(112̄0)-oriented Al₂O₃ surface (R3m, #160), 9.1 Å thin film by HSE06@PBE -> ionization energy 7.99 eV
TiS₂ (P6₃/mmc, #194), isolated sheet, N = 2 layers by HSE06 -> calculated smallest direct gap 1.944 eV